First-principles data

Co occupying Al sites at a symmetric tilt boundary in CsCl-type NiAl (Σ = 5, boundary plane (310), tilt axis [001]), 3.86 solute atoms per nm² by r2SCAN + Landauer transport (remark: this method missed its lab check on pure metals' clean boundaries; the functionals differ widely on the added resistance; what a magnetic solute adds depends strongly on the functional; may not be converged) => AR_↑ 1.09 fΩ m², specific resistance of the spin-down channel 1.24 fΩ m²
symmetric tilt boundary on the (30-34) plane of hcp titanium, rotation axis [1-210] by r2SCAN + Landauer transport (remark: this method missed its lab check) => AR_↑ 5.21 fΩ m², specific resistance of the spin-down channel 5.24 fΩ m²
Ru at the Σ5 (210)[001] symmetric tilt grain boundary in fcc Cu, substituting for Cu, 7.0 solute atoms per nm² by r2SCAN + Landauer transport (remark: this method missed its lab check on pure metals' clean boundaries; what a magnetic solute adds depends strongly on the functional; the functionals differ on the solute's moment; may not be converged) => AR_↑ 0.790 fΩ m², specific resistance of the spin-down channel 1.95 fΩ m²
Co in bcc W (at the Σ7 (321)[-111] STGB), substituting for W, 1.06 solute atoms per nm² by LDA + Landauer transport (remark: the same calculation in r2SCAN missed its lab check on pure metals' clean boundaries; what a magnetic solute adds depends strongly on the functional; the functionals differ on the solute's moment; may not be converged; its magnetic state is unsure) => AR_↑ 2.22 fΩ m², specific resistance of the spin-down channel 2.22 fΩ m²
Co substituting for Al at the Σ3 (112)[1-10] symmetric tilt grain boundary in CsCl-type RuAl, 4.59 solute atoms per nm² by LDA + Landauer transport (remark: the same calculation in r2SCAN missed its lab check on pure metals' clean boundaries; what a magnetic solute adds depends strongly on the functional; may not be converged) => AR_↑ 2.03 fΩ m², specific resistance of the spin-down channel 4.26 fΩ m²
Co solute at the (10-13)[1-210] STGB in hcp Ru, substituting for Ru, 4.5 solute atoms per nm² by r2SCAN + Landauer transport (remark: this method missed its lab check on pure metals' clean boundaries; the functionals differ widely on the added resistance; what a magnetic solute adds depends strongly on the functional; the functionals differ on the solute's moment; may not be converged) => AR_↑ 0.919 fΩ m², specific resistance of the spin-down channel 0.681 fΩ m²
fcc Ir Σ5 (210)[001] symmetric tilt grain boundary with Co segregant, substituting for Ir, 3.03 solute atoms per nm² by r2SCAN + Landauer transport (remark: this method missed its lab check on pure metals' clean boundaries; what a magnetic solute adds depends strongly on the functional; may not be converged) => AR_↑ 1.31 fΩ m², specific resistance of the spin-down channel 1.21 fΩ m²
the hcp Ru(0001) / L10 TiAl(101) junction, listed from the bottom up, matched at 4:2 surface cells, strained by up to 2.7%, close-packed rows parallel by LDA + Landauer transport (remark: the same calculation in r2SCAN missed its lab check on sharp joins of pure metals; an idealized interface; its magnetic state is unsure) => AR_↑ 2.01 fΩ m², specific resistance of the spin-down channel 2.01 fΩ m²
(30-32) twin boundary of TaN with the WC structure by r2SCAN + Landauer transport (remark: this method missed its lab check on pure metals' clean boundaries; a lower structure may exist; sensitive to the cell, as the crystal has few channels) => AR_↑ 387 fΩ m², specific resistance of the spin-down channel 168 fΩ m²
fcc Rh Σ5 (210)[001] symmetric tilt grain boundary with Co segregant, substituting for Rh, 3.1 solute atoms per nm² by LDA + Landauer transport (remark: the same calculation in r2SCAN missed its lab check on pure metals' clean boundaries; what a magnetic solute adds depends strongly on the functional; may not be converged) => AR_↑ 0.796 fΩ m², specific resistance of the spin-down channel 0.749 fΩ m²
the fcc Cu(111) / Ti-terminated Mn5Si3-type Ti5Si3(10-10) junction, listed from the bottom up, matched at 20:3 surface cells, strained by up to 1.8%, each crystal's close-packed rows turned from the last one's by 3° by PBEsol + Landauer transport (remark: the same calculation in r2SCAN missed its lab check on sharp joins of pure metals; an idealized interface; its magnetic state is unsure) => AR_↑ 6.21 fΩ m², specific resistance of the spin-down channel 6.21 fΩ m²
(110) twin boundary in B20 CoSi by PBEsol + Landauer transport (remark: the same calculation in r2SCAN missed its lab check on pure metals' clean boundaries; a lower structure may exist; sensitive to the cell, as the crystal has few channels; may not be converged) => AR_↑ 21.8 fΩ m², specific resistance of the spin-down channel 60.3 fΩ m²
Ti_Al substitution at the Σ5 (310)[001] STGB in Cu3Au-type Al3Sc, 0.95 solute atoms per nm² by PBEsol + Landauer transport (remark: the same calculation in r2SCAN missed its lab check on pure metals' clean boundaries; what a magnetic solute adds depends strongly on the functional; the functionals differ on the solute's moment; may not be converged; its magnetic state is unsure) => AR_↑ 3.75 fΩ m², specific resistance of the spin-down channel 3.75 fΩ m²